Compound & Symmetry & Case & Theory & Remark & Result \\
\hline
an adlayer of CHC on Si-terminated TiSi(210) (axes b < c < a) & - & 0.97 nm² cell & rev-vdW-DF2 & the surface itself rearranges; at best metastable in rev-vdW-DF2; lies above a mixture of thinner and denser layers in rev-vdW-DF2 & Φ(θ = 8.2 nm⁻²) 3.98 eV; average Bader charge per adsorbate at a coverage of 8.2 nm⁻² -1.85 e \\
CH$_{3}$-covered Mo(110) & - & 1.12 nm² cell & rev-vdW-DF2 & a forced packing, past saturation & Φ(θ = 11.6 nm⁻²) 3.89 eV; average Bader charge per adsorbate at a coverage of 11.6 nm⁻² -0.45 e \\
an adlayer of atomic P on Ir(111) & - & 1.03 nm² cell & rev-vdW-DF2 & the surface itself rearranges; at best metastable in rev-vdW-DF2 & Φ(θ = 16.5 nm⁻²) 4.67 eV; average Bader charge per adsorbate at a coverage of 16.5 nm⁻² 0.09 e \\
adlayer of dmbd on Al-terminated RuAl(100) & - & 1.07 nm² cell, dmbd: 2,3-dimethylbutadiene & rev-vdW-DF2 & - & Φ(θ = 0.9 nm⁻²) 3.46 eV; average Bader charge per adsorbate at a coverage of 0.9 nm⁻² -1.54 e; Φ(θ = 1.9 nm⁻²) 3.51 eV; average Bader charge per adsorbate at a coverage of 1.9 nm⁻² -1.49 e; Φ(θ = 2.8 nm⁻²) 3.49 eV; average Bader charge per adsorbate at a coverage of 2.8 nm⁻² -1.46 e \\
pristine Cu(111) & - & inhibitor layer of trimethoxy(propyl)silane (bound by Si(nPr)(OMe)3 → SiC6H15O3* + ½ H2), 1.48 nm² cell, 0.7 molecules per nm² & r²SCAN+rVV10 & this layer may not form & workfunction 3.87 eV \\
adlayer of tmeda on Si-terminated CoSi2(111) & - & 1.49 nm² cell, tmeda: tetramethylethylenediamine & rev-vdW-DF2 & lies above a mixture of thinner and denser layers in rev-vdW-DF2 & Φ(θ = 2.0 nm⁻²) 3.06 eV; average Bader charge per adsorbate at a coverage of 2.0 nm⁻² -0.05 e \\
pseudomorphic Ni on Cu(110) & - & 2 monolayers & r²SCAN+rVV10 & - & surface work function 4.57 eV; shortest interfacial bond length to substrate Cu 2.56 Å; mean Bader charge per first-layer atom -0.04 e; absolute Hirshfeld spin moment per atom of the top layer 0.91 μ_B; ε$_{d}$ − E$_{F}$ (top layer) -1.74 eV \\
fully strained (unrelaxed in-plane) epitaxial Al layer on V(100) & - & 3 monolayers & r²SCAN+rVV10 & the slab's magnetism may be an artefact & surface work function 4.20 eV; shortest interfacial bond length to substrate V 2.60 Å; mean Bader charge per first-layer atom -0.06 e; absolute Hirshfeld spin moment per atom of the top layer 0.00 μ_B \\
TaN & P-6m2 & free-standing 1.23 nm diameter [10-10] nanowire, 56 atoms per repeat, as Ta28N28 & RPBE on rescaled r²SCAN geometries & this method missed its lab check on elements' work functions & Φ 3.91 eV \\
Si-terminated MnP-type RhSi(011) with an adlayer of CN (axes b < a < c) & - & 1.58 nm² cell & rev-vdW-DF2 & the surface itself rearranges & Φ(θ = 7.6 nm⁻²) 7.50 eV; average Bader charge per adsorbate at a coverage of 7.6 nm⁻² -0.80 e; Φ(θ = 10.7 nm⁻²) 8.78 eV; average Bader charge per adsorbate at a coverage of 10.7 nm⁻² -0.68 e \\
initially clean Ag(111) after adsorption of 20.8 Cl atoms per nm² & - & 0.86 nm² cell & r²SCAN+rVV10 & a rebuilt layer, which a real surface needn't reach; this method missed its lab check on level shifts & electron work function 5.86 eV; work function shift with respect to the unmodified surface 1.35 eV \\
RhAl & Pm-3m, #221 & freestanding 2.32 nm thick membrane with (110) surface orientation, made, 11 atomic layers & r2SCAN & this method missed its lab check on elements' work functions & Φ 4.95 eV \\